DFT results

Compound; Space group; Method; Principal EFG component V_zz at the Si site [×10²¹ V/m²]; Quadrupole asymmetry parameter for silicon
Cu8SiS6; Pmn21; r²SCAN; 1.07; 0.03